Calculated properties

Q: What does r²SCAN give for the Cs-K-Au-Bi compound Cs3KAu2Bi2 (Pm)?
A: The average distance from Cs to its 2 nearest neighbors is 3.686 Å and the average distance from K to its 2 nearest neighbors is 3.541 Å.

Q: What does r²SCAN give for CsRbPb2STe2 (Cm)?
A: The average distance from Cs to its 2 nearest neighbors is 3.597 Å and the average distance from Rb to its 2 nearest neighbors is 3.414 Å.